{"compound": "Mg5Rh6Cu(001) slab", "space_group": "No. 71", "system": "13.0 Å film", "method": "DFT (r2SCAN)", "surface energy [J/m2]": 1.72}
{"compound": "Ti3Co5B2", "space_group": "No. 127", "system": "neutral vacant titanium site (8-fold site), 40-atom cell, from the pure elements", "method": "DFT (r2SCAN)", "remark": "doubtful", "defect formation energy [eV]": 3.31}
{"compound": "PdNiGe2(010) slab", "space_group": "No. 11", "system": "5.3 Å film", "method": "hybrid DFT (HSE06)", "work function [eV]": 4.43}
{"compound": "Zr2Ge(001) slab", "space_group": "No. 129", "system": "7.7 Å film", "method": "r2SCAN+rVV10", "work function [eV]": 3.10}